crystal & space group & case & theory & remark & mass-weighted displacement ΔQ between charge states +2 and +1 [amu^½ Å] & largest single-atom relaxation between charge states +2 and +1 [Å] \\
\hline
monoclinic HfO2 & P21/c & Sn on Hf's site next to a vacancy of O, on the O site with 3 Hf neighbours at a mean 2.08 Å, net spin 0 μB at charge +2 and 1 μB at charge +1, in a metastable form at charge +1 & HISS & one charge is never the lowest (negative U) & 4.03 & 0.46 \\